Calculated properties

Within r2SCAN meta-GGA, a random alloy of GaRhO3 (space group R-3c) is found to have an enthalpy of mixing of 23.8 meV/atom, a solid-solution interaction parameter W of 0.238 eV per shared site, a volumetric mass density of 7.22 g/cm³ and a unit-cell volume increase over the Vegard value of 0.5 %.
The (110) face of Ca$_4$GeSe$_5$ (space group I4) (terminated by CaSe over CaSe, CaSe and CaSe, from the bulk band edges) was studied in HSE06 hybrid DFT, where its VBM depth below vacuum equals 4.9 eV.
Within r2SCAN+rVV10, the (111) surface of SbSe2 (space group C2/m) (ending in Se over Se and Sb, from the bulk band edges) is found to have an electron affinity (EA) of 4.5 eV.
Ga on In's site in InGa2As3 (space group Cc) (in the growth that favours it most) was studied in r2SCAN+rVV10 with HSE06 band edges, where its E$_f$(q = 0, E$_F$ = E$_{VBM}$) equals 0.03 eV.